First-principles data

PET-OMAD-S+D3(BJ) (machine-learned potential) predicts that In2GaAsSb2 in Imm2 (+0.75% uniaxial strain along [010]) has a volume of 29 Å³ per atom. DFT-PBEsol predicts that InN3ScY in No. 107 ((100) plane strained biaxially by +1%) has a volume of 13 Å³ per atom.